DFT results

Ni2PdCo (P-6m2, hexagonal); r2SCAN; calculated E_gap: 0.00 eV